Calculated properties

Q: What does DFT-PBE give for AlIn [P4/mmm] (remark: doubtful: it includes the strain energy of another functional's geometry)?
A: The mixing enthalpy (reference states: In and Al, both in space group I4/mmm) is 189.2 meV/atom.